Simulation summary

GGA-PBEsol run on PdTe5 (Cmmm) finished: formation enthalpy = -0.14 eV/atom
PET-OMAD-S (machine-learned potential) run on Nb3Pd2 (I4/mmm) finished: formation enthalpy = -0.25 eV/atom
r²SCAN run on InV₃N (Cmcm) finished: formation enthalpy = -0.55 eV/atom
mBEEF run on HgEu (R-3m) (remark: doubtful: it includes the strain energy of another functional's geometry) finished: formation enthalpy = -0.48 eV/atom
GGA-PBEsol run on RbSeO₄F (P-1) finished: formation enthalpy = -0.92 eV/atom
r²SCAN run on RuHf₃C₂N₂ (R-3m) finished: formation enthalpy = -1.16 eV/atom
rev-vdW-DF2 run on AgC₂Se₂O₆F₆ (P-1) finished: formation enthalpy = -0.93 eV/atom
GGA-PBEsol run on CoHf₆S₂ (P-62m) finished: formation enthalpy = -0.77 eV/atom